Simulation summary

a-SiO2 surface at a coverage of 4.1 OH/nm², band of the O-H stretch of hydrogen-bonded OH bonded to Si (the lower in wavenumber of 2 such; one mode per cell) at the reacting site before the step O-H* + SiMe3(NMe2) → O-SiMe2(NMe2)* + CH4, 1.5 nm² cell by rev-vdW-DF2 (remark: not checked against measurements; one small patch, and a learned potential made the glass) → integrated IR absorption intensity per cell, polarised along the surface normal 0.0 km/mol